Computed values

* ZnUO4 (111) surface in No. 14: DFT-r2SCAN surface energy 0.83 J/m2
* Sr6O5S in No. 12, strontium-site silver (Ag_Sr): the study of a defect (r²SCAN, against HSE06's band edges) defect's formation energy in mid-gap, under the growth that favours it 0.87 eV
* BaAg2SiTe4 in No. 121: r²SCAN+rVV10 volume 31.6 Å³/atom
* Sc3O in No. 166: DFT-r2SCAN (remark: the magnetic order is undecided) magnetic moment 0.09 μB/atom